compound & system & functional & remark & mean Born effective charge of Be along a [e] & mean Born effective charge of Be along b [e] & mean Born effective charge of Be along c [e] & mean Born effective charge of Mg along a [e] & mean Born effective charge of Mg along b [e] & mean Born effective charge of Mg along c [e] \\
\hline
MgO:Be (rock salt, 4 Be_Mg in 16 f.u.) & (001)-oriented film, +1% biaxial epitaxial strain, one SQS supercell, P1 symmetry, a$_{pc}$ ≤ b$_{pc}$ & PBEsol on r2SCAN+rVV10 geometries & not checked against measurements & 1.84 & 1.86 & 1.83 & 1.98 & 1.98 & 1.98 \\